DFT results

1. ordered In0.5Sc0.5N (P3m1): rev-vdW-DF2 (remark: doubtful) hole effective mass (harmonic mean over directions) 0.538 m₀
2. ThRu3Si2 (P6/mmm): DFT-PBEsol (remark: without LO-TO splitting) maximum zone-center phonon frequency (no LO-TO splitting) 439 1/cm
3. ZnSiN2 (R3m), (0001)-plane biaxial strain: -2.4%: DFT-PBEsol lowest zone-centre optic mode frequency (negative when imaginary) 159.2 1/cm
4. ordered MoSe1.75Te0.25 (Pm): PBE+D3(BJ) (remark: without LO-TO splitting) maximum zone-center phonon frequency (no LO-TO splitting) 347 1/cm
5. In3Au2AlSb6 (C222), on the lattice of In3Ga2AlSb6: DFT (r2SCAN) mean density of states in a window of roughly ±0.4 eV centred on E_F 0.464 states/eV per atom
6. ordered Cd0.5Hg0.5S (R3m): rev-vdW-DF2 theoretical density 6.491 g cm⁻³, average nearest-neighbour interatomic distance 2.543 Å, cell length a 3.987 Å, unit cell dimension c 21.03 Å, average Cd-site bond length (3 nearest neighbors) 2.581 Å
7. rutile TiO2 (P42/mnm), P = 4.5 GPa: DFT-PBE (remark: doubtful) lowest zone-centre optic mode frequency (negative when imaginary) 80.47 1/cm
8. MnBr2, two-dimensional (2D) nanosheet: DFT (LDA) (remark: not the ground state) magnetization M 1.67 μB/atom